[optB88-vdW//rev-vdW-DF2] elementary step N2H4* → NH2NH* + H* on F-covered Mo(110) with 10.7 preadsorbed F atoms per nm², surface cell area 1.12 nm² (remark: the same calculation in rev-vdW-DF2 missed its lab check on clean surfaces' barriers; the layer has a lower arrangement that the search missed; the layer rearranges into a higher form than its reference, and a lower one may exist; any barrier to entering the layer is left out): energy of the transition state relative to the gas-phase reactant = -1.00 eV
[r²SCAN+rVV10//rev-vdW-DF2] the reaction Ru(EtCp)2* → Ru(cyclo[C(CHCH3)CHCHCHCH])(EtCp)* + H* on Ru(0001) precovered with 1.3 (EtCp) per nm², 1.59 nm² cell (remark: the same calculation in rev-vdW-DF2 missed its lab check on clean surfaces' barriers; any barrier to entering the layer is left out): energy of the transition state relative to the gas-phase reactant = -0.92 eV